Task: estimate the r2SCAN+rVV10 result for orthorhombic Ca3AgBi2 [No. 62].
Answer: hull distance 74 meV atom⁻¹, cohesive energy Ec 3.29 eV atom⁻¹, calculated density 5.96 g/cm³ and DFT+SOC formation energy -0.784 eV atom⁻¹

Task: estimate the DFT-r2SCAN result for monoclinic Pd3BiTe [No. 10].
Answer: calculated band gap 0.00 eV

Q: What does DFT-r2SCAN give for Ca2Pt7AlP3 [I-4m2]?
A: The heat of formation is -1.01 eV atom⁻¹.

Q: What does r2SCAN shifted to the HSE06 gap give for Fr5OsO6 [C2/m]?
A: The calculated offset of the absorption onset above the band gap is 0.09 eV, the E_onset (direct absorption, α = 10/μm) is 1.35 eV, the coefficient of direct absorption for 589 nm light is 0.00 per μm and the ideal solar cell efficiency for a 0.5 μm thick absorber with direct absorption only is 17.7 %.

Task: estimate the r2SCAN+U result for Ba2Zn2Ga2Cr7Sn2O22 [P-3m1].
Answer: electric field gradient (EFG) Vzz at barium nuclei 2.32 ×10²¹ V/m², η of the EFG at Ba 0.00, magnitude of the Ba quadrupole coupling constant 13.3 MHz, highest zero-field quadrupole resonance frequency of the Ba nuclei 6.63 MHz, electric field gradient (EFG) Vzz at zinc nuclei 1.48 ×10²¹ V/m² and η of the EFG at Zn 0.00

Task: estimate the r2SCAN+rVV10 shifted to the HSE06 gap result for C4H10Cl4O2W [Cc].
Answer: refractive index n along [010] at λ = 589 nm 1.67, n(589 nm) at 39° from c 1.71 and real part of the refractive index at 589 nm with the electric field 40° off the a axis 1.73

Task: estimate the DFT-r2SCAN result for hexagonal Hf6ZnBi2 [No. 189].
Answer: magnitude of the Bi quadrupole coupling constant 62.4 MHz and highest zero-field quadrupole resonance frequency of the Bi nuclei 10.4 MHz

Q: What does DFT-r2SCAN give for monoclinic Sr6CuAg2 [No. 12]?
A: The nearest-neighbour Sr–Cu distance is 3.08 Å and the nearest-neighbour Sr–Ag distance is 3.28 Å.

Task: estimate the DFT-r2SCAN result for tetragonal iridium dioxide [No. 136].
Answer: total DOS at the Fermi energy calculated with SOC 0.46 per eV per atom and cohesion energy calculated with SO coupling 5.01 eV atom⁻¹
Experiment gives it a cohesive energy of 4.6736 eV per atom (tetragonal, 0 K).

Q: What does DFT-r2SCAN give for tetragonal Sc2VIr5B2 [No. 127]?
A: The partial DOS of Sc 3d states at EF per eV and Sc atom is 0.056, the partial DOS of V 3d states at EF per eV and V atom is 0.76, the partial DOS of Ir 5d states at EF per eV and Ir atom is 0.23 and the partial DOS of B 2p states at EF per eV and B atom is 0.058.

Q: What does DFT-r2SCAN give for orthorhombic La3Zn4Ge4 [No. 71]?
A: The number of 5d electrons per lanthanum atom in filled states is 2.4, the occupied La 5d band centre relative to EF is -2.29 eV, the number of 4f electrons per lanthanum atom in filled states is 0.2, the occupied La 4f band centre relative to EF is -1.88 eV, the number of 3d electrons per zinc atom in filled states is 9.9 and the occupied Zn 3d band centre relative to EF is -7.84 eV.

Task: estimate the DFT-r2SCAN result for tetragonal Ce2Pt4BeSi3 [No. 115].
Answer: mean Bader charge on cerium atoms 1.63 e, mean Bader charge on platinum atoms -1.80 e, mean Bader charge on beryllium atoms 1.44 e and mean Bader charge on silicon atoms 0.83 e

Q: What does DFT-r2SCAN give for orthorhombic Ta5Nb6Pt [No. 71]?
A: The mean Bader charge on tantalum atoms is -0.03 e, the mean Bader charge on niobium atoms is 0.33 e and the mean Bader charge on platinum atoms is -1.81 e.

Task: estimate the r2SCAN+rVV10 result for triclinic C18H16Cl4N2O2 [No. 2].
Answer: E(VB) − E(VB−1) 0.26 eV

Q: What does r2SCAN+rVV10 shifted to the HSE06 gap give for Rb3TlBr4 [I4/mmm]?
A: The E_onset (direct absorption, α = 1/μm) is 4.26 eV, the calculated offset of the absorption onset above the band gap is 0.02 eV, the E_onset (direct absorption, α = 10/μm) is 4.41 eV, the coefficient of direct absorption for 589 nm light is 0.00 per μm and the ideal solar cell efficiency for a 0.5 μm thick absorber with direct absorption only is 0.0 %.

Task: estimate the r2SCAN+rVV10 result for monoclinic PS2 [No. 5].
Answer: calculated minimum direct band gap 2.32 eV

Task: estimate the r2SCAN+rVV10 result for monoclinic C6H6Cl5NZr [No. 14].
Answer: mean Bader charge on nitrogen atoms -1.24 e, mean Bader charge on hydrogen atoms 0.20 e, mean Bader charge on zirconium atoms 2.43 e, mean Bader charge on carbon atoms 0.06 e and mean Bader charge on chlorine atoms -0.55 e

Task: estimate the DFT-r2SCAN result for monoclinic WCoP [No. 11].
Answer: mean Bader basin volume V_Bader of W 13.3 Å³, mean Bader basin volume V_Bader of Co 9.8 Å³ and mean Bader basin volume V_Bader of P 12.8 Å³

Q: What does DFT-r2SCAN give for tetragonal Ba2CuZn3Ga4 [No. 115]?
A: The electric field gradient (EFG) Vzz at barium nuclei is 1.57 ×10²¹ V/m², the η of the EFG at Ba is 0.17, the magnitude of the Ba quadrupole coupling constant is 8.95 MHz, the highest zero-field quadrupole resonance frequency of the Ba nuclei is 4.50 MHz, the electric field gradient (EFG) Vzz at copper nuclei is 1.51 ×10²¹ V/m² and the η of the EFG at Cu is 0.00.

Q: What does DFT-r2SCAN give for orthorhombic PbCdO3 [No. 62]?
A: The electric field gradient (EFG) Vzz at lead nuclei is 11.2 ×10²¹ V/m², the η of the EFG at Pb is 0.19, the electric field gradient (EFG) Vzz at cadmium nuclei is -9.14 ×10²¹ V/m² and the η of the EFG at Cd is 0.10.

Task: estimate the DFT-r2SCAN result for tetragonal CaCu2GaS4 [No. 121].
Answer: electric field gradient (EFG) Vzz at sulfur nuclei -8.47 ×10²¹ V/m², η of the EFG at S 0.05, magnitude of the S quadrupole coupling constant 14.2 MHz and highest zero-field quadrupole resonance frequency of the S nuclei 7.11 MHz

Task: estimate the DFT-r2SCAN result for orthorhombic ordered Na0.5Li0.5TbSe2 [No. 74].
Answer: conduction-band density-of-states effective mass 0.69 m_0, effective density of states at the conduction band edge at 300 K 1.4e+19 cm⁻³, spacing of the two lowest CBs 0.00 eV, hole mass 1.0 m_0, mh* (DOS) 1.8 m_0 and valence band effective density of states Nv at 300 K 6e+19 cm⁻³

Q: What does DFT-r2SCAN give for hexagonal La3Ni2PdSn3 [No. 189]?
A: The interband imaginary permittivity ε″ at 3 eV is 15 and the interband imaginary permittivity ε″ at 5 eV is 8.1.

Q: What does r2SCAN+rVV10 give for KPbSnCl5 [C2/c]?
A: The atomic volume is 32.2 A^3/atom.